With r2SCAN+rVV10, we obtain for monoclinic Na$_{3}$TmI$_{6}$ (C2, no. 5) a volume per atom of 37 Å³ per atom. Calculations on monoclinic Sc$_{3}$Au$_{4}$Si$_{2}$ (C2/m, no. 12) with r2SCAN yield an electronic density of states at the Fermi level N(E$_{F}$) of 0.38 per eV per atom. With r2SCAN+U, we obtain for MgFeInO4 (Imma) a shortest Fe–O bond length of 1.92 Å, a shortest Mg–O bond length of 2.09 Å and a shortest In–O bond length of 2.15 Å. Calculations on cubic GaCr$_{4}$S$_{8}$ (F$\bar{4}$3m, no. 216) with r2SCAN yield a plasma frequency of 0.77 eV, a v$_{F}$,rms of 0.70 ×10⁵ m/s, a resistivity–mean free path product (ρλ) of 60.7 ×10⁻¹⁶ Ω m² and a spin polarization of the current of 100 %. With r2SCAN+U, we obtain for triclinic Li$_{2}$AgUCl$_{8}$ (P$\bar{1}$, no. 2) an energy above the convex hull of 45 meV per atom and a density of 3.20 g/cm³. Calculations on trigonal HgSbAs (P3m1, no. 156) with r2SCAN+rVV10 yield a lightness in the CIE L*a*b* color space of 86, a colour parameter a* of -3, a yellowness (b*) of -1 and a colour coordinate C* (CIELAB) of 3. Calculations on C16H13NO5S2Se (P21) with r2SCAN+rVV10 yield a mean net atomic charge of C from Bader analysis of 0.07 e, a mean net atomic charge of H from Bader analysis of 0.13 e, a mean net atomic charge of O from Bader analysis of -1.35 e, a mean net atomic charge of N from Bader analysis of -1.32 e, a mean net atomic charge of Se from Bader analysis of 0.73 e and a mean net atomic charge of S from Bader analysis of 2.26 e. With r2SCAN, we obtain for tetragonal Mg$_{5}$In$_{4}$Ga (P4/mmm, no. 123) a real part of the relative permittivity at 633 nm of -24 and an imaginary part of the dielectric constant at a wavelength of 633 nm of 36. With r2SCAN+rVV10, we obtain for rhombohedral K$_{4}$Pr$_{3}$NpS$_{8}$ (R$\bar{3}$m, no. 166) a local magnetic moment on Np excluding 4f moments of 3.64 Bohr magnetons. With r2SCAN, we obtain for tetragonal ScNi$_{2}$Ge$_{2}$Si (I4/mmm, no. 139) an electronic density of states at the Fermi level N(E$_{F}$) of 0.46 per eV per atom. Calculations on monoclinic KIrF$_{5}$ (C2/c, no. 15) with r2SCAN yield a shortest Ir–F bond length of 1.92 Å and a shortest K–F bond length of 2.69 Å. With r2SCAN, we obtain for monoclinic CuGeF$_{6}$ (P2$_{1}$/c, no. 14) a formation energy from the elements of -2.3 eV atom⁻¹. With r2SCAN, we obtain for tetragonal FeIr$_{2}$ (I4/mmm, no. 139) an iron 3d density of states at the Fermi energy per eV per iron atom of 0.60 and an iridium 5d density of states at the Fermi energy per eV per iridium atom of 0.89. Calculations on tetragonal magnesium tetraphosphide (P4$_{1}$2$_{1}$2, no. 92) with r2SCAN yield a phosphorus 3p occupation number per atom of 3.6 and a VBM-referenced center of mass of the occupied P 3p partial DOS of -3.40 eV. With r2SCAN+rVV10, we obtain for monoclinic BiMnIn$_{2}$S$_{6}$ (P2$_{1}$/m, no. 11) a shortest Mn–S bond length of 2.26 Å, a shortest In–S bond length of 2.55 Å and a shortest Bi–S bond length of 2.64 Å. Calculations on La2MgPt3P4 (P-4m2) with r2SCAN yield a lanthanum 5d occupation number per atom of 2.2, a band center ε_5d − E$_{F}$ of occupied La states of -3.73 eV, a lanthanum 4f occupation number per atom of 0.2, a band center ε_4f − E$_{F}$ of occupied La states of -2.23 eV, a platinum 5d occupation number per atom of 8.8 and a band center ε_5d − E$_{F}$ of occupied Pt states of -4.52 eV. Calculations on orthorhombic SrFe$_{2}$AsN (Cmcm, no. 63) with r2SCAN yield a theoretical energy band gap of 0.0 eV. Calculations on hexagonal ZrAuZn (P6$_{3}$/mmc, no. 194) with r2SCAN yield a mean net atomic charge of Zr from Bader analysis of 1.40 e, a mean net atomic charge of Au from Bader analysis of -1.41 e and a mean net atomic charge of Zn from Bader analysis of 0.01 e. With HSE06, we obtain for monoclinic Ag$_{2}$HgSnTeSe$_{3}$ (Cm, no. 8) a theoretical smallest direct band-gap energy E$_{g}$,dir of 0.28 eV, a theoretical energy gap including spin-orbit interaction of 0.22 eV and a theoretical min. direct gap (incl. SOC) of 0.22 eV. With r2SCAN, we obtain for hexagonal Ce$_{3}$AgGeS$_{7}$ (P6$_{3}$, no. 173) a m$_{e}$* of 36.00 m_e. Calculations on tetragonal Rb$_{2}$BaPu$_{2}$O$_{7}$ (I4/mmm, no. 139) with r2SCAN yield a valence-band effective DOS at 300 K of 3.9e+20 cm⁻³, a splitting between the top valence band and the next same-spin band of 0.26 eV and a depth of the opposite-spin valence-band top below the VBM of 0.00 eV. With r2SCAN + SOC, we obtain for triclinic C$_{13}$H$_{16}$N$_{2}$O$_{2}$S (P$\bar{1}$, no. 2) a magnitude of the valence-band spin splitting of 0.00 meV, a valence-band spin-splitting coefficient α of 0.00 eV Å, a magnitude of the conduction-band spin splitting of 0.00 meV and a spin-splitting strength α in the conduction band of 0.00 eV Å. Calculations on monoclinic C$_{21}$H$_{14}$N$_{2}$O (P2$_{1}$, no. 4) with r2SCAN+rVV10 shifted to the HSE06 gap yield a photon energy hν at the 1 per micron onset of direct absorption of 3.23 eV, a theoretical energy difference ΔE (absorption onset minus band gap) of 0.02 eV, a photon energy hν at the 10 per micron onset of direct absorption of 3.34 eV, a linear absorption coefficient (direct transitions, 589 nm) of 0.00 per μm and an ideal solar cell efficiency for a 0.5 μm thick absorber with direct absorption only of 2.4 %. With r2SCAN, we obtain for monoclinic Ga$_{5}$Al$_{7}$ (C2/m, no. 12) a ρλ product along the least favorable axis of 7.09 ×10⁻¹⁶ Ω m².